Simulation summary

r2SCAN+rVV10 gives RbYGeSe₃ [P2₁/m, #11] a mean Bader charge (Rb) of 0.81 e, a mean Bader charge (Y) of 1.95 e, a mean Bader charge (Ge) of 0.57 e and a mean Bader charge (Se) of -1.11 e.
r2SCAN+U gives NaYbFeO₃ [C2/m, #12] a mean Bader charge (Na) of 0.85 e, a mean Bader charge (Yb) of 2.03 e, a mean Bader charge (Fe) of 1.44 e and a mean Bader charge (O) of -1.44 e.
r2SCAN+rVV10 predicts that CuIn₂AsSe₂ [I-4m2, #119] has a mean Bader charge (Cu) of 0.41 e, a mean Bader charge (In) of 0.97 e, a mean Bader charge (As) of -0.83 e and a mean Bader charge (Se) of -0.76 e.
r2SCAN+U predicts that Ce₆RuBr₁₀ [P-1, #2] has a mean Bader charge (Ce) of 1.61 e, a mean Bader charge (Ru) of -2.33 e and a mean Bader charge (Br) of -0.73 e.
r2SCAN meta-GGA gives Ni₃Pt₂Cu₂ [C2/m, #12] a mean Bader charge (Ni) of 0.25 e, a mean Bader charge (Pt) of -0.55 e and a mean Bader charge (Cu) of 0.18 e.
r2SCAN meta-GGA gives ScTiCo [P-62m, #189] a mean Bader charge (Sc) of 1.43 e, a mean Bader charge (Ti) of 0.89 e and a mean Bader charge (Co) of -2.32 e.
r2SCAN meta-GGA gives Bi3TiO7 [C2221] a mean Bader charge (Bi) of 2.05 e, a mean Bader charge (Ti) of 2.34 e and a mean Bader charge (O) of -1.21 e.
r2SCAN+U+rVV10 gives FeSbO2Cl [P1] a mean Bader charge (Fe) of 1.45 e, a mean Bader charge (Sb) of 1.94 e, a mean Bader charge (O) of -1.32 e and a mean Bader charge (Cl) of -0.75 e.
r2SCAN meta-GGA gives CuV4Se8 [F-43m] a mean Bader charge (Cu) of 0.48 e, a mean Bader charge (V) of 1.40 e and a mean Bader charge (Se) of -0.76 e.
r2SCAN meta-GGA gives Ca₄Mg₃Ga [P4/mmm, #123] a mean Bader charge (Ca) of 1.23 e, a mean Bader charge (Mg) of -1.06 e and a mean Bader charge (Ga) of -1.72 e.
r2SCAN meta-GGA predicts that Ba₃Rh(BO₃)₃ [R-3, #148] has a mean Bader charge (Ba) of 1.62 e, a mean Bader charge (Rh) of 1.42 e, a mean Bader charge (B) of 2.39 e and a mean Bader charge (O) of -1.50 e.
r2SCAN+U+rVV10 predicts that Cs3LiCo2Br8 [P-3m1] has a mean Bader charge (Cs) of 0.86 e, a mean Bader charge (Li) of 0.92 e, a mean Bader charge (Co) of 1.08 e and a mean Bader charge (Br) of -0.71 e.